Simulation summary

According to DFT-PBEsol, Ba1 Fe2 La1 O6 (space group Fm-3m) (spin-restricted) has a volume of 11.1 Å³/atom.